Calculated properties

Within Stillinger-Weber (force field), trigonal CdHg2Zn3Se3Te3 (P31m) is found to have a transverse speed of sound in a polycrystal of 1.769 km/s and an elastic Debye temperature of 195.2 K.